Simulation summary

Q: What does rev-vdW-DF2 give for SiHN(CH3)2 adsorbed on Co/Si-terminated CoSi2(110)?
A: The net adsorbate charge (Bader partitioning of the electron density) is 0.29 e, the work function change upon adsorption at one adsorbate per 1.21 nm² is -0.71 eV and the highest harmonic wavenumber of the adsorbate is 3029 cm^-1.

Task: estimate the HISS result for the Cl_O defect in a-In-Ga-Zn-O with a cation ratio of In:Ga:Zn = 4:1:1 (where the host O had one 2.02 Å bond to Zn and three bonds to In of 2.16, 2.16 and 2.39 Å) (remark: a learned potential made the glass; not checked against measurements; one site in one model).
Answer: O-vacancy filling reaction energy vs. ½Cl2 (q_empty = 0, q_filled = +1, EF at CBM, favorable below zero) -2.55 eV and O-vacancy filling reaction energy vs. ½Cl2 (q_empty = +2, q_filled = +1, EF at CBM, favorable below zero) -2.58 eV

Task: estimate the r²SCAN+rVV10 result for the reaction MoF6 → MoF5* + F* at a full inhibitor layer of bis(dimethylamino)dimethylsilane (bound by SiMe2(NMe2)2 → SiC4H12N* + C2H6N*; 1.3 per nm²) on pristine W(110) (1.48 nm² supercell) (remark: an unconfirmed saddle; other bonds change too; the inhibitors move aside, over an unknown barrier).
Answer: interatomic distance between the reacting molybdenum and fluorine atoms at the transition state 2.49 angstrom and interatomic distance between the reacting fluorine and tungsten atoms at the transition state 3.14 angstrom

Q: What does r²SCAN with semicore states give for a Ga atom (bonded to 6 O at 1.92 to 2.05 Å) in amorphous In-Ga-Zn-O (In:Ga:Zn = 1:4:1) (defect-free, melt-quenched sample 2) (remark: such values missed their lab check; a learned potential made the glass)?
A: The ⁷¹Ga C_Q is 10.6 MHz.

Task: estimate the PBEsol result for the band of the Si-H stretch of SiH bonded to three Si (one mode per cell) at the reacting site after the step GeH3* → GeH* + H2(g) (at two bonded surface atoms (Si-GeH3 and Si-H)) on Si(110) covered with hydrogen except at the reacting site (cell area 1.3 nm²) (remark: not checked against measurements; the product may have lower forms; rough, from few k-points).
Answer: IIR per cell (in-plane, x + y) 40 km/mol

Task: estimate the r²SCAN+SOC result for NiAs-type NiBi (P63/mmc) (r2SCAN structure).
Answer: resistivity–mean free path product for transport along a, constant-λ approximation 9.40 ×10⁻¹⁶ Ω m², ρ₀λ product along c (constant mean free path approximation) 11.7 ×10⁻¹⁶ Ω m² and resistivity times electron mean free path (same λ for all states, from the directional mean of the conductivity) 10.0 ×10⁻¹⁶ Ω m²

Task: estimate the PBEsol result for Gd-doped monoclinic ZrO2 (P21/c) with Gd on 6.25% of cation sites and charge-compensating vacancies on 1.56% of O sites (epitaxially strained to the (001) plane of the polar phase at -3% biaxial strain, in its own lowest-energy orientation, single Zr30Gd2O63 SQS) (remark: not checked against measurements; the monoclinic phase is strongly distorted).
Answer: total energy relative to the ferroelectric orthorhombic (Pca2_1) film -20.6 meV per formula unit

Task: estimate the r2SCAN result for Mg incorporated on the Sc sublattice in L12 scandium trialuminide (remark: not checked against measurements).
Answer: one third of the trace of the isotropic elastic dipole tensor, Tr(P)/3 (positive if the defect expands the lattice) 0.7 eV